Q: What does HSE06 + spin-orbit coupling give for p-type conduction in laitakarite (Bi<sub>4</sub>Se<sub>3</sub>)?
A: The Seebeck coefficient at 600 K (doping 1e+18 per cm³) is -70 μV/K, the Seebeck coefficient at 600 K (doping 1e+19 per cm³) is -69 μV/K, the Seebeck coefficient at 600 K (doping 1e+20 per cm³) is -46 μV/K and the Seebeck coefficient at 600 K (doping 1e+21 per cm³) is 32 μV/K.

Task: estimate the r²SCAN + spin-orbit coupling result for holes in Rb3MgH5 (space group I4/mcm).
Answer: Seebeck coefficient at 600 K (doping 1e+18 per cm³) 624 μV/K, Seebeck coefficient at 600 K (doping 1e+19 per cm³) 427 μV/K, Seebeck coefficient at 600 K (doping 1e+20 per cm³) 235 μV/K and Seebeck coefficient at 600 K (doping 1e+21 per cm³) 80 μV/K

Q: What does r²SCAN + spin-orbit coupling give for p-type conduction in C<sub>6</sub>H<sub>6</sub>AgBF<sub>4</sub>N<sub>4</sub> (space group Pc, #7)?
A: The Seebeck coefficient at 600 K (doping 1e+18 per cm³) is 690 μV/K, the Seebeck coefficient at 600 K (doping 1e+19 per cm³) is 492 μV/K, the Seebeck coefficient at 600 K (doping 1e+20 per cm³) is 295 μV/K and the Seebeck coefficient at 600 K (doping 1e+21 per cm³) is 110 μV/K.

Task: estimate the r²SCAN + spin-orbit coupling result for conduction-band electrons in Ag<sub>2</sub>GeTe<sub>3</sub> (space group Cmc2<sub>1</sub>, #36) (remark: The undoped crystal's own electrons and holes change the coefficient by 10 μV/K or more up to 10¹⁹ per cm³ at 600 K and up to 10²⁰ at 900 K, and the second set's often at heavier doping and lower temperature too. Those values hang on the gap, and on giving electrons and holes the same relaxation time. r2SCAN usually makes a gap too narrow. HSE06 gives these bands a gap of 0.44 eV).
Answer: Seebeck coefficient at 600 K (doping 1e+18 per cm³) -88 μV/K, Seebeck coefficient at 600 K (doping 1e+19 per cm³) -217 μV/K, Seebeck coefficient at 600 K (doping 1e+20 per cm³) -196 μV/K and Seebeck coefficient at 600 K (doping 1e+21 per cm³) -79 μV/K

Task: estimate the r²SCAN + spin-orbit coupling result for conduction-band electrons in Ga(SO<sub>4</sub>)F (space group C2/c, #15).
Answer: Seebeck coefficient at 600 K (doping 1e+18 per cm³) -497 μV/K, Seebeck coefficient at 600 K (doping 1e+19 per cm³) -302 μV/K and Seebeck coefficient at 600 K (doping 1e+20 per cm³) -127 μV/K

Q: What does HSE06 + spin-orbit coupling give for p-type conduction in HfSiTe (space group P4/nmm, #129)?
A: The Seebeck coefficient at 600 K (doping 1e+18 per cm³) is -4 μV/K, the Seebeck coefficient at 600 K (doping 1e+19 per cm³) is -4 μV/K, the Seebeck coefficient at 600 K (doping 1e+20 per cm³) is -4 μV/K and the Seebeck coefficient at 600 K (doping 1e+21 per cm³) is -6 μV/K.

Q: What does r²SCAN + spin-orbit coupling give for electrons in SrYScTe4 (space group P2/m) (remark: The undoped crystal's own electrons and holes change the coefficient by 10 μV/K or more up to 10¹⁸ per cm³ at 600 K and up to 10¹⁹ at 900 K, and the second set's often at heavier doping and lower temperature too. Those values hang on the gap, and on giving electrons and holes the same relaxation time. r2SCAN usually makes a gap too narrow. HSE06 gives these bands a gap of 0.73 eV)?
A: The Seebeck coefficient at 600 K (doping 1e+18 per cm³) is -231 μV/K, the Seebeck coefficient at 600 K (doping 1e+19 per cm³) is -365 μV/K, the Seebeck coefficient at 600 K (doping 1e+20 per cm³) is -194 μV/K and the Seebeck coefficient at 600 K (doping 1e+21 per cm³) is -74 μV/K.

Task: estimate the HSE06 + spin-orbit coupling result for p-type conduction in half-Heusler ScPdSb.
Answer: Seebeck coefficient at 600 K (doping 1e+18 per cm³) 180 μV/K, Seebeck coefficient at 600 K (doping 1e+19 per cm³) 300 μV/K, Seebeck coefficient at 600 K (doping 1e+20 per cm³) 147 μV/K and Seebeck coefficient at 600 K (doping 1e+21 per cm³) 52 μV/K

Q: What does r²SCAN + spin-orbit coupling give for conduction-band electrons in Sr<sub>2</sub>NCl (space group R-3m, #166)?
A: The Seebeck coefficient at 600 K (doping 1e+18 per cm³) is -617 μV/K, the Seebeck coefficient at 600 K (doping 1e+19 per cm³) is -419 μV/K, the Seebeck coefficient at 600 K (doping 1e+20 per cm³) is -227 μV/K and the Seebeck coefficient at 600 K (doping 1e+21 per cm³) is -79 μV/K.

Q: What does r²SCAN + spin-orbit coupling give for holes in Ge2SiO6 (space group C2/c)?
A: The Seebeck coefficient at 600 K (doping 1e+18 per cm³) is 801 μV/K, the Seebeck coefficient at 600 K (doping 1e+19 per cm³) is 602 μV/K, the Seebeck coefficient at 600 K (doping 1e+20 per cm³) is 404 μV/K and the Seebeck coefficient at 600 K (doping 1e+21 per cm³) is 201 μV/K.

Q: What does r²SCAN + spin-orbit coupling give for p-type conduction in Ba<sub>3</sub>Co(CN)<sub>3</sub> (space group P6<sub>3</sub>/m, #176) (remark: The undoped crystal's own electrons and holes change the coefficient by 10 μV/K or more up to 10¹⁸ per cm³ at 600 K and up to 10¹⁹ at 900 K, and the second set's often at heavier doping and lower temperature too. Those values hang on the gap, and on giving electrons and holes the same relaxation time. r2SCAN usually makes a gap too narrow. HSE06 gives these bands a gap of 1.18 eV)?
A: The Seebeck coefficient at 600 K (doping 1e+18 per cm³) is 697 μV/K, the Seebeck coefficient at 600 K (doping 1e+19 per cm³) is 533 μV/K, the Seebeck coefficient at 600 K (doping 1e+20 per cm³) is 335 μV/K and the Seebeck coefficient at 600 K (doping 1e+21 per cm³) is 134 μV/K.

Task: estimate the HSE06 + spin-orbit coupling result for conduction-band electrons in CsB<sub>3</sub>H<sub>8</sub> (space group Cmcm, #63).
Answer: Seebeck coefficient at 600 K (doping 1e+18 per cm³) -714 μV/K, Seebeck coefficient at 600 K (doping 1e+19 per cm³) -517 μV/K, Seebeck coefficient at 600 K (doping 1e+20 per cm³) -328 μV/K and Seebeck coefficient at 600 K (doping 1e+21 per cm³) -171 μV/K

Q: What does HSE06 + spin-orbit coupling give for p-type conduction in As<sub>2</sub>TeSe<sub>2</sub> (space group R3m, #160)?
A: The Seebeck coefficient at 600 K (doping 1e+18 per cm³) is 647 μV/K, the Seebeck coefficient at 600 K (doping 1e+19 per cm³) is 457 μV/K, the Seebeck coefficient at 600 K (doping 1e+20 per cm³) is 265 μV/K and the Seebeck coefficient at 600 K (doping 1e+21 per cm³) is 102 μV/K.

Task: estimate the r²SCAN + spin-orbit coupling result for holes in Mg2Al2Te2S3 (space group P-3m1).
Answer: Seebeck coefficient at 600 K (doping 1e+18 per cm³) 505 μV/K, Seebeck coefficient at 600 K (doping 1e+19 per cm³) 310 μV/K, Seebeck coefficient at 600 K (doping 1e+20 per cm³) 134 μV/K and Seebeck coefficient at 600 K (doping 1e+21 per cm³) 39 μV/K

Q: What does HSE06 + spin-orbit coupling give for p-type conduction in hexagonal Pd<sub>2</sub>Ge (space group P-62m, #189)?
A: The Seebeck coefficient at 600 K (doping 1e+18 per cm³) is 5 μV/K, the Seebeck coefficient at 600 K (doping 1e+19 per cm³) is 5 μV/K, the Seebeck coefficient at 600 K (doping 1e+20 per cm³) is 5 μV/K and the Seebeck coefficient at 600 K (doping 1e+21 per cm³) is 6 μV/K.

Task: estimate the r²SCAN + spin-orbit coupling result for p-type conduction in Sr<sub>2</sub>P<sub>2</sub>S<sub>6</sub> (space group P2<sub>1</sub>/c, #14).
Answer: Seebeck coefficient at 600 K (doping 1e+18 per cm³) 732 μV/K, Seebeck coefficient at 600 K (doping 1e+19 per cm³) 534 μV/K, Seebeck coefficient at 600 K (doping 1e+20 per cm³) 336 μV/K and Seebeck coefficient at 600 K (doping 1e+21 per cm³) 142 μV/K

Task: estimate the HSE06 + spin-orbit coupling result for p-type conduction in SnGe<sub>2</sub>Si (space group I-42d, #122).
Answer: Seebeck coefficient at 600 K (doping 1e+18 per cm³) 524 μV/K, Seebeck coefficient at 600 K (doping 1e+19 per cm³) 330 μV/K, Seebeck coefficient at 600 K (doping 1e+20 per cm³) 163 μV/K and Seebeck coefficient at 600 K (doping 1e+21 per cm³) 60 μV/K

Q: What does HSE06 + spin-orbit coupling give for p-type conduction in cadmium zinc telluride (CdZn<sub>4</sub>Te<sub>5</sub>) (space group P3m1, #156)?
A: The Seebeck coefficient at 600 K (doping 1e+18 per cm³) is 425 μV/K, the Seebeck coefficient at 600 K (doping 1e+19 per cm³) is 234 μV/K and the Seebeck coefficient at 600 K (doping 1e+20 per cm³) is 104 μV/K.

Q: What does r²SCAN + spin-orbit coupling give for electrons in K2Zr(IO3)6 (space group R-3)?
A: The Seebeck coefficient at 600 K (doping 1e+18 per cm³) is -735 μV/K, the Seebeck coefficient at 600 K (doping 1e+19 per cm³) is -537 μV/K, the Seebeck coefficient at 600 K (doping 1e+20 per cm³) is -338 μV/K and the Seebeck coefficient at 600 K (doping 1e+21 per cm³) is -137 μV/K.

Q: What does HSE06 + spin-orbit coupling give for holes in LaY2In3Te6 (space group C2/m)?
A: The Seebeck coefficient at 600 K (doping 1e+18 per cm³) is 149 μV/K, the Seebeck coefficient at 600 K (doping 1e+19 per cm³) is 160 μV/K and the Seebeck coefficient at 600 K (doping 1e+20 per cm³) is 53 μV/K.

Task: estimate the HSE06 + spin-orbit coupling result for p-type conduction in Ba<sub>2</sub>SiP<sub>2</sub> (space group P2<sub>1</sub>/c, #14).
Answer: Seebeck coefficient at 600 K (doping 1e+18 per cm³) 559 μV/K, Seebeck coefficient at 600 K (doping 1e+19 per cm³) 364 μV/K, Seebeck coefficient at 600 K (doping 1e+20 per cm³) 187 μV/K and Seebeck coefficient at 600 K (doping 1e+21 per cm³) 81 μV/K

Q: What does r²SCAN + spin-orbit coupling give for conduction-band electrons in Al<sub>7</sub>BN<sub>8</sub> (space group Cm, #8)?
A: The Seebeck coefficient at 600 K (doping 1e+18 per cm³) is -490 μV/K, the Seebeck coefficient at 600 K (doping 1e+19 per cm³) is -295 μV/K and the Seebeck coefficient at 600 K (doping 1e+20 per cm³) is -125 μV/K.

Q: What does r²SCAN + spin-orbit coupling give for conduction-band electrons in rubidium zinc hydride (Rb<sub>2</sub>ZnH<sub>4</sub>) (space group Pnma, #62)?
A: The Seebeck coefficient at 600 K (doping 1e+18 per cm³) is -656 μV/K, the Seebeck coefficient at 600 K (doping 1e+19 per cm³) is -458 μV/K, the Seebeck coefficient at 600 K (doping 1e+20 per cm³) is -264 μV/K and the Seebeck coefficient at 600 K (doping 1e+21 per cm³) is -89 μV/K.

Task: estimate the r²SCAN + spin-orbit coupling result for holes in TeO3 (space group C2/m).
Answer: Seebeck coefficient at 600 K (doping 1e+18 per cm³) 846 μV/K, Seebeck coefficient at 600 K (doping 1e+19 per cm³) 648 μV/K, Seebeck coefficient at 600 K (doping 1e+20 per cm³) 450 μV/K and Seebeck coefficient at 600 K (doping 1e+21 per cm³) 257 μV/K